r2SCAN meta-GGA gives Fe substituting for Nb in A15 Nb3Al (space group Pm-3n) (1 in 24) a cell parameter a of 5.155 angstrom, an average distance from the impurity site to the 14 nearest atoms of 2.959 angstrom and a lattice volume change on a per-atom basis of -1.584 %.
r2SCAN+rVV10 gives an atomically thin sheet of CrGe2F6 (space group P-1, #2) (thickness 1 layer) a magnetization M of 0.4 μB/atom.
BEEF-vdW gives the (010) surface of Pt5NiGeSi2 (space group Amm2) (17.3 Å film) (remark: doubtful: it includes the strain energy of another functional's geometry) a surface energy per unit area of 1.5 J m⁻².
r2SCAN meta-GGA gives the (001) surface of Ni4Au2Si7 (space group C2/m) (7.5 Å film) a surface energy per unit area of 2.0 J m⁻².
r2SCAN+SOC predicts that the (010) facet of ScZr4In intermetallic (space group Cmmm, #65) (slab thickness = 21.2 Å) has a WF of 3.9 eV.
r2SCAN+D4 gives the (110) facet of gold aluminum sulfide (AuAlS2) (space group P2/c, #13) (slab thickness = 12.6 Å) a calculated bandgap energy of 1.2 eV.
r2SCAN meta-GGA gives the (10-10) facet of barium gold germanide (BaAu6Ge) (space group R-3m, #166) (slab thickness = 9.8 Å) an average nearest-neighbor distance of 2.674 angstrom, an extent of the slab's atomic coordinates along the surface normal of 8.396 angstrom and a shortest interatomic distance of 2.480 angstrom.
DFT (PBEsol) predicts that the (010) facet of scandium indium gallium nitride (Sc3InGaN5) (space group Imm2, #44) (slab thickness = 6.8 Å) has a surface energy per unit area of 1.1 J m⁻².
HISS gives the (10-10) facet of Pt2NiAl4 intermetallic (space group R-3m, #166) (slab thickness = 6.0 Å) a density of states within about 0.2 eV of the Fermi energy of 0.280 states/eV per atom.
sX-LDA gives an atomically thin sheet of lithium scandium iodide (LiScI4) (space group C2/m, #12) (4L) an ionization potential (IP) of 6.8 eV.
PET-OMat-S (machine-learned potential) predicts that CoNiCu6Al4 (space group C2/m) has a formation energy per atom of 0.0 eV per atom.
PET-OMat-S (machine-learned potential) gives the (101) facet of scandium antimonide (Sc2Sb) (space group P4/nmm, #129) (slab thickness = 14.7 Å) a surface energy per unit area of 1.3 J m⁻².
r2SCAN meta-GGA predicts that vanadium-site titanium in vanadium tungsten boride (VW2B2) (space group P4/mbm, #127) (1/6 substitution) has a cell parameter a of 5.893 angstrom, a lattice parameter c of 3.135 angstrom, an average distance from the impurity site to the 4 nearest atoms of 2.384 angstrom and a lattice volume change on a per-atom basis of 0.668 %.
vdW-DF-C09 gives yttrium iridium boride (YIr3B2) (space group P6/mmm, #191) a density of states within about 0.4 eV of the Fermi energy of 0.336 states/eV per atom.
DFT (PBEsol) gives Ta2Nb4CN5 (space group C2/m, #12) a density of states within about 0.4 eV of the Fermi energy of 0.280 states/eV per atom.
PET-OMat-S (machine-learned potential) gives the (100) facet of tungsten silicide (WSi) (space group P4/nmm, #129) (slab thickness = 11.0 Å) a surface energy per unit area of 2.9 J m⁻².